First-principles data

Compound & Space group & Case & Functional & Remark & Result \\
\hline
amorphous SiO2 with 4.1×10¹⁴ OH/cm² & - & bis(cyclopentadienyl)cobalt adsorbed, cell footprint 1.45 nm², gas pressure set to 10 Pa & transition-state theory on HSE06-D3(BJ)//r2SCAN+rVV10 & not checked against measurements; one patch of a glass that a learned potential made; the slab has a lower form & log10(θ) at adsorption-desorption equilibrium for the intact molecule, 250 °C, reactions ignored -4.6 \\
AlAs & - & K_i defect & r2SCAN with HSE06 band edges & a lower state may be missing & highest stable charge state 1 e; lower limit of the stable charge states 0.00 e \\
In-Zn-O in the amorphous phase (In:Zn at. ratio 1:3) & - & Zn atom (bonded to 4 O; 3.02 Å from the defect) at an O vacancy holding two H (charge 0; as two H on metals; the missing O was bonded to 1 In and 3 Zn; nearest metals Zn at 1.9 Å, Zn at 2.1 Å, Zn at 2.2 Å, In at 2.3 Å and Zn at 3.0 Å) & HSE06 on r2SCAN geometries & such values missed their lab check; a learned potential made the glass & QCC C_Q for Zn-67 9.7 MHz \\
dissociation of CH2N* into CH2* and N* on the Si-terminated HfSi(210) surface (lattice parameters b < c < a) & - & - & rev-vdW-DF2 & not checked against measurements & reaction energy for separately adsorbed reactants and products -0.48 eV \\
single lithium atom on free-standing graphene with a divacancy whose 4 rim carbons each carry one H & - & - & HSE06+rVV10 on r2SCAN+rVV10 geometries & the same calculation in r2SCAN+rVV10 missed its lab check & E_bind at the most favourable binding site, free-atom reference, positive when bound 1.45 eV; transition-state energy relative to the isolated atom, for passage through the sheet -0.72 eV; energy at the global minimum site vs. adatom on the pristine sheet -0.13 eV; relative energy of the pass-through transition state (zero: adatom on pristine sheet) 0.60 eV \\
amorphous Ga2O3 & - & Ga atom (neighbours O at 1.87, 1.88 and 1.90 Å; nearest metal Ga at 2.99 Å; 1.87 Å from the defect) with the most spin in its sphere at an O vacancy (charge +1; the missing O was bonded to 3 Ga; nearest metals Ga at 1.9 Å, Ga at 2.2 Å, Ga at 2.3 Å, Ga at 3.3 Å and Ga at 3.4 Å) & HSE06 on r2SCAN geometries & a learned potential made the glass; this form is never the stable one in HSE06 & Ns↑ − Ns↓ in the atom's PAW sphere 0.163 electrons; p-orbital spin population in the atom's PAW sphere 0.125 electrons; nd↑ − nd↓ in the atom's PAW sphere 0.008 electrons \\
LaGa6 & P4/nbm & r2SCAN-relaxed structure & PBEsol + Boltzmann transport with a constant mean free path & not checked against measurements & transverse ordinary magnetoresistance Δρ/ρ0 (three-axis mean, B × mean free path = 100 T·nm) 4.1 %; transverse ordinary magnetoresistance Δρ/ρ0 (three-axis mean, B × mean free path = 1000 T·nm) 99 %; longitudinal orbital MR (three-axis average, field × mean free path = 100 T nm) 0.52 %; longitudinal orbital MR (three-axis average, field × mean free path = 1000 T nm) 7.2 % \\
beta-Si3N4 & P63/m & Cr_Si defect, charge 0, spin 1, about Cs symmetry, nucleus: Si with 4 N at 1.71 to 1.74 Å, 2.94 Å from the atom with the most spin, mean of 4 alike & PBEsol on HSE06 geometries & the isotropic part lacks core polarization & Si-29 contact hyperfine constant -11.2 MHz; anisotropic ²⁹Si hyperfine constant b (A∥ = a + 2b) -0.91 MHz \\
bare α-Al2O3(0001) & - & F atom (in C2H6FSi; bonded to Si, and to Al of the surface) of reacted SiMe3F (split into C2H6FSi (on Al and O) and CH3 (on Al)), coverage 0.73 per nm² & PBEsol ΔSCF on r2SCAN+rVV10 geometries & its lab check passed, but had no case like this; other products may be lower & F 1s core-level binding energy (CLBE, from the surface's pre-adsorption vacuum level, aligned to one measured peak) 692.68 eV \\
the reaction (EtCp)* → cyclo[C(CHCH3)CHCHCHCH]* + H* on Al-terminated RuAl(100) & - & - & rev-vdW-DF2 & this method missed its lab check & forward activation barrier from the adsorbed reactant 1.01 eV \\
[Zn(H2O)6]²⁺ + CN⁻ = [Zn(CN)(H2O)5]⁺ + H2O (aqueous) & - & ligand, in any protonation state: cyanide & ωB97M-V/C-PCM//B3LYP-D4 with no outer waters & the same calculation in ωB97M-V/SMD missed its lab check & log K for binding at 25 °C 10.5 \\
otherwise H-saturated Ge(110) surface & - & band of the antisymmetric Si-H stretch of SiH3 bonded to Si (one mode per cell) at the reacting site after the step Si2H6(g) → Si2H5* + H* (at two bonded surface atoms (bare Ge and bare Ge)), simulation cell of 1.4 nm² & r2SCAN+rVV10 & the product may have lower forms & harmonic vibrational frequency 2227 cm-1; anharmonic vibrational frequency in the Morse approximation 2150 cm-1; harmonic wavenumber after deuteration (H → D) 1610 cm-1 \\
bare monoclinic HfO2(001) substrate & - & ordered monolayer of the carboxylic acid C12H24O2 (R-COOH → RCOO* + H*, R = undecyl, H* on a surface anion) & rev-vdW-DF2 & this kind of calculation missed its lab check; at one density or more, includes a rearrangement of the surface & most favorable packing density by energy per molecule (2.53 or 3.79) 2.53 molecules/nm² \\
InP & F-43m & in biaxial tension in (111), equal strains in the plane, free along its normal & DFT (PBEsol) & - & true stress averaged over the two in-plane directions at ε_biax = 12% 10.4 GPa; true stress averaged over the two in-plane directions at ε_biax = 14% 11.0 GPa; true stress averaged over the two in-plane directions at ε_biax = 16% 11.4 GPa; true stress averaged over the two in-plane directions at ε_biax = 18% 11.7 GPa; true stress averaged over the two in-plane directions at ε_biax = 20% 11.8 GPa; true stress averaged over the two in-plane directions at ε_biax = 22% 11.7 GPa \\
BaPt2Cd4 & P42/mnm & r2SCAN structure & DFT (r2SCAN) & - & product of bulk resistivity and electron mean free path for current along a, with constant mean free path 21.0 ×10⁻¹⁶ Ω m²; product of bulk resistivity and electron mean free path for current along c, with constant mean free path 13.3 ×10⁻¹⁶ Ω m²; ρλ product (constant mean free path, from the direction-averaged conductivity) 17.6 ×10⁻¹⁶ Ω m² \\
gaseous benzenethiol (PhSH) & - & C atom (bonded to 2 C and S), isolated molecule & r2SCAN on r2SCAN+rVV10 geometries & - & net Bader charge of the carbon atom in the ground state -0.23 e; atoms-in-molecules (AIM) charge on C with the core vacancy present and its charge counted -1.25 e \\
In-Ga-O in the amorphous phase (In:Ga at. ratio 1:2) & - & In atom (neighbours O at 2.10, 2.14, 2.16, 2.18, 2.19 and 2.27 Å; nearest metal Ga at 3.10 Å; 3.06 Å from the defect) at interstitial H (charge +1; as a hydroxyl; nearest metals Ga at 2.4 Å, Ga at 2.5 Å, In at 2.6 Å, In at 2.9 Å and In at 3.1 Å) & DFT (r2SCAN) & such values missed their lab check, which had only other elements; a learned potential made the glass; the sign means little, as η is near 1 & C_Q(¹¹⁵In) -145 MHz; quadrupolar asymmetry 0.97 \\
fluorite CaF2 & - & As_Ca defect & DFT (r2SCAN) & - & no. of unpaired electrons for defect charge +3 0.0; no. of unpaired electrons for defect charge +1 0.0; no. of unpaired electrons for defect charge 0 1; no. of unpaired electrons for defect charge -1 0.0; no. of unpaired electrons for defect charge -2 1; no. of unpaired electrons for defect charge -3 0.0 \\
a-InGaZnO (In:Ga:Zn = 1:3:2) & - & O atom (neighbours Ga at 1.80 Å (which has 3 O), Zn at 1.95 Å (5 O), Zn at 1.99 Å (4 O); 2.61 Å from the defect) at an O vacancy holding one H (charge 0; as H on metal; the missing O was bonded to 1 In and 3 Ga; nearest metals Ga at 1.7 Å, In at 2.2 Å, Ga at 2.3 Å, Ga at 2.4 Å and Ga at 3.0 Å) & LAK on r2SCAN geometries & a learned potential made the glass; this form is never the stable one in HSE06 & Ns↑ − Ns↓ in the atom's PAW sphere 0.002 electrons; p-orbital spin population in the atom's PAW sphere 0.044 electrons \\
HfF4 on the TiN(111) surface with a full monolayer of O substituting for the next N layer & - & molecular adsorption, coverage 1.08 nm⁻² & vdW-DF2 & partly dissociated, with a bond stretched by over 18%; an idealized termination; at best metastable, as a reacted form is lower in r2SCAN+rVV10; a bond of the surface opens & shortest Hf(adsorbate)-O(surface) bond length 2.12 Å \\
substrate-free Hf0.5Zr0.5O2 film with a thickness of 7 cation layers, cut parallel to the (011) plane of the polar Pca21 crystal & - & clean slab, c as the polar axis, Hf layers alternating with Zr layers & one-shot HSE06 on r2SCAN+rVV10 orbitals and geometries & this method missed its lab check; it may have no barrier to the lower form; only metastable; the k-mesh can miss a band edge & ionization energy (IE) from the bulk VBM at the face with positive polarization charge 6.22 eV; bulk-referenced ionization potential of the negatively polarized surface 8.04 eV \\
reaction of aqueous Si(OH)4 with C2H2O4 to form Si(C2HO4)(OH)3(H2O) & - & ligand, in any protonation state: oxalate & r2SCAN-D4/SMD//B3LYP-D4 with no outer waters & not checked against measurements, and ωB97M-V/SMD's mean absolute error on binding constants is 8.1 log units & common logarithm of the reaction equilibrium constant at 25 °C -7.4 \\
dissociation of adsorbed SiCl2OCH(CH3)2 into SiClOCH(CH3)2* and Cl* on Si-terminated C54 TiSi2(111) & - & - & optB88-vdW//rev-vdW-DF2 & the same calculation in rev-vdW-DF2 missed its lab check & forward activation barrier from the adsorbed reactant 0.39 eV \\
gas-phase reaction Cr(CO)5(OH2) → Cr(CO)4(OH2) + CO & - & - & a collision-limit estimate on ωB97M(2)//PBE0-D3(BJ) & not checked against measurements; a structure keeps a stray imaginary mode & maximum possible log10 k∞ at 200 °C, k∞ in s⁻¹ 2.2; maximum possible log10 k∞ at 300 °C, k∞ in s⁻¹ 4.9; maximum possible log10 k∞ at 400 °C, k∞ in s⁻¹ 6.8 \\
gas-phase reaction Ni(Me-amd)2 → NiH(Me-amd) + CH3NC(CH3)NCH2 & - & Me-amd: N,N'-dimethylacetamidinate & transition-state theory on ωB97M(2)//ωB97M-V with Lindemann falloff & the same calculation in ωB97M-V missed its lab check on main-group rates; the saddle lies below the separated products; far from the other functionals; a ground state's spin is unsure; a bond opens before this saddle, over an unknown barrier; the products need a change of spin & lg(k_upper / s⁻¹) at 300 °C, 100 Pa of N2 -8.2 \\
amorphous InGaZnO4 & - & O atom (of a hydroxyl; neighbours Zn at 2.05 Å (which has 4 O), Zn at 2.09 Å (5 O), In at 2.28 Å (6 O); H at 0.971 Å; 0.97 Å from the defect) at interstitial H (charge +1; as a hydroxyl; nearest metals Zn at 2.3 Å, Zn at 2.3 Å, Zn at 2.5 Å, In at 2.6 Å and Ga at 2.9 Å) & HSE06 ΔSCF on r2SCAN geometries & a learned potential made the glass; without the cell's charged background, about 0.2 eV higher per unit of positive charge & O 1s BE shift vs. mean O BE of the defect-free film 1.93 eV \\
cristobalite-like GeSe2 & I-42d & B_i defect & hybrid DFT (HSE06) & the guest may have taken a host atom's site & nearest-neighbour B–Se distance, charge state +2 2.02 Å; nearest-neighbour B–Se distance, charge state +1 2.01 Å \\
Sc-doped wurtzite AlN with Sc on 41.7% of cation sites & - & (0001) epitaxial film, biaxial strain of -1%, alloy modelled by one Al28Sc20N48 SQS, spatially uniform P reversal passing through hexagonal BN-like layers & DFT (PBEsol) & - & spontaneous polarization Ps (half the switched charge along c) 107.2 μC cm⁻² \\
gas-phase reaction Zr(allyl)(NMe2)3 → Zr(NMe2)3 + allyl & - & - & ωB97M(2)//PBE0-D3(BJ) & not checked against measurements & DH_298 (bond dissociation enthalpy) 276.2 kJ/mol \\
Ir & Fm-3m & in shear on (111) along [1-10], other stresses relaxed & DFT (PBEsol) & - & Cauchy shear stress at 1.4% shear strain 3.03 GPa; Cauchy shear stress at 3.5% shear strain 7.52 GPa; Cauchy shear stress at 7% shear strain 14.4 GPa; Cauchy shear stress at 10.5% shear strain 20.0 GPa \\
the fourth transition state in the aqueous cleavage of the Ge-Sn bond of GeF3-SnH3 (a cluster model of GeSn) by HF2⁻ & - & 3 further explicit waters, etchant at 1 mol/L, associative path; at this point: H transfer & B3LYP-D4/C-PCM & - & Ge(central)–Sn(leaving) bond length 4.593 Å; absolute value of the imaginary frequency 1304 cm-1 \\
clean Cu(111) vs. amorphous SiO2 with 4.1 OH/nm² & - & initial uptake of HfCl4 after the inhibitor pyridine (100 Pa; a layer with a one-molecule gap in each cell wherever it stays), gas-phase precursor at a pressure of 10 Pa & transition-state theory on optB88-vdW//r2SCAN+rVV10 (no better than guessing on published processes) & r2SCAN+rVV10 missed its lab check on sticking probabilities; first steps on ideal surfaces, not a film's selectivity; one patch of a glass that a learned potential made; the limits are for a further step that takes 1 s or no time; the slab has a lower form; this approach missed its lab check on selectivity; uptake on Cu(111) is rough & lower limit of log10 r_uptake(Cu(111)) − log10 r_uptake(SiO2) at 150 °C -8.1; lower limit of log10 r_uptake(Cu(111)) − log10 r_uptake(SiO2) at 250 °C -9.6; lower limit of log10 r_uptake(Cu(111)) − log10 r_uptake(SiO2) at 350 °C -10.5; maximum log10 ratio of uptake rates, Cu(111) over SiO2, at 150 °C (upper bound) 0.0; maximum log10 ratio of uptake rates, Cu(111) over SiO2, at 250 °C (upper bound) 0.0; maximum log10 ratio of uptake rates, Cu(111) over SiO2, at 350 °C (upper bound) 0.0 \\